First-principles data

Cu2BeGeTe4 [I-4]; DFT-r2SCAN; lattice thermal conductivity in its best direction at 300 K by the Boltzmann equation in r2SCAN: 11.98 W/(m K)
Mg3Te2Se [Cc]; r2SCAN+rVV10; lattice thermal conductivity in its best direction at 300 K by the Boltzmann equation in r2SCAN: 9.05 W/(m K)
CdGa4Sb4Se [R3m]; DFT-r2SCAN; lattice thermal conductivity in its best direction at 300 K by the Boltzmann equation in r2SCAN: 12.86 W/(m K)
Au4SiO4 [P4_2/n]; DFT-r2SCAN; lattice thermal conductivity in its best direction at 300 K by the Boltzmann equation in r2SCAN: 3.33 W/(m K)
Ca2V2O7 [P-1]; DFT-r2SCAN; lattice thermal conductivity in its best direction at 300 K by the Boltzmann equation in r2SCAN: 3.18 W/(m K)
α-cristobalite GeO2 [P41212]; DFT-r2SCAN; lattice thermal conductivity in its best direction at 300 K by the Boltzmann equation in r2SCAN: 8.81 W/(m K)
Ba2Sc2O5 [Pbam]; DFT-r2SCAN; lattice thermal conductivity in its best direction at 300 K by the Boltzmann equation in r2SCAN: 4.75 W/(m K)
La(CN2)Br [P2_1/m]; DFT-r2SCAN; lattice thermal conductivity in its best direction at 300 K by the Boltzmann equation in r2SCAN: 4.34 W/(m K)
AgCdAlTe3 [Cm]; r2SCAN+rVV10; lattice thermal conductivity in its best direction at 300 K by the Boltzmann equation in r2SCAN: 2.05 W/(m K)
Mg4Se3S [R3m]; DFT-r2SCAN; lattice thermal conductivity in its best direction at 300 K by the Boltzmann equation in r2SCAN: 19.14 W/(m K)
TbSBr [P2_1/c]; r2SCAN+rVV10; lattice thermal conductivity in its best direction at 300 K by the Boltzmann equation in r2SCAN: 2.73 W/(m K)
In4AsP3 [Amm2]; r2SCAN+rVV10; lattice thermal conductivity in its best direction at 300 K by the Boltzmann equation in r2SCAN: 36.38 W/(m K)